At the r²SCAN level, YZr₂S₃ [Immm] shows a volumetric mass density of 5.32 g cm⁻³, an E_coh of 5.85 eV atom⁻¹ and a DOS at the Fermi level of 0.447 per eV per atom. At the r²SCAN level, Y5Ru2 [C2/c] shows a volumetric mass density of 5.88 g cm⁻³, a formation energy ΔEcp relative to the most competing phases of -6 meV per atom, an E_coh of 5.07 eV atom⁻¹ and a DOS at the Fermi level of 0.78 per eV per atom.